TaMo3S5Te3 (Pm) / r2SCAN+D3(BJ) / formation energy -0.80 eV per atom
CuSn2Zn3O6 (P4mm) / PBEsol+D3(BJ) (remark: doubtful: it includes the strain energy of another functional's geometry) / formation energy -0.99 eV per atom